Simulation summary

crystal, symmetry, system, method, remark, result, expt.
CeFeSi, No. 129, -, PBE, -, largest spin moment on one atom 0.000 μB, -
CrWN2, R-3m, -, HSE06, not the ground state, largest spin moment on one atom 2.455 μB, -
Mg₁₆Eu₂Pt₇, No. 65, -, PBE+U, -, largest spin moment on one atom 6.740 μB, -
CaMn2As2O8, R-3, -, r2SCAN, -, largest spin moment on one atom 4.580 μB, -
NiCdTi₂O₆, No. 146, -, PW91, -, largest spin moment on one atom 1.531 μB, -
InMn₇O₁₂, No. 12, -, PBE+U, -, largest spin moment on one atom 4.070 μB, -
potassium tetrafluoromanganate(II), No. 139, "+1% biaxial strain in the (001) plane, other dimensions held", PBEsol, -, "largest spin moment on one atom 4.070 μB; energy relative to the unstrained cell 1.001 meV/atom; mean in-plane stress, positive in tension 0.970 GPa", "unstrained K2MnF4 (tetragonal, I4/mmm): ordered moment = 4.5 μB (for Mn, neutron diffraction)"
InNiF₃, No. 221, -, r2SCAN, -, largest spin moment on one atom 1.740 μB, -